DFT results

compound & system & theory & remark & infrared intensity (per cell, field normal to the surface) [km/mol] \\
\hline
α-cristobalite SiO₂(101) with a single-silanol density of 4.9 nm⁻² & band of the bend of OH bonded to Si (mixed with the Si-O stretch of OH bonded to Si; 3 modes per cell) at the reacting site after the step Al-O-H* + HfCl4 → Al-O-HfCl3* + HCl (earlier: AlMe3 monomer binds at O-H and loses Me as CH4, then H2O replaces the grafted group's Me with OH, releasing CH4 (twice)), 1.6 nm² per periodic cell & rev-vdW-DF2 & not checked against measurements; the product may have lower forms & 220 \\
β-Si3N4(0001) with 6.0 NH2 and 6.0 NH per nm² & band of the Si-N stretch of NH2 bonded to Mo and Si (one mode per cell) at the reacting site after the step Mo(CO)6 → Mo(CO)5* + CO, 1.5 nm² cell & rev-vdW-DF2 & not checked against measurements; the product may have lower forms & 56 \\